Formula, Space group, Functional, Electronic permittivity, Lowest optical vibration at Γ [cm⁻¹], "Highest vibration at Γ, with the longitudinal shift [cm⁻¹]"
Ga3BN4, No. 8, DFT-r2SCAN, 5.39, -175, 954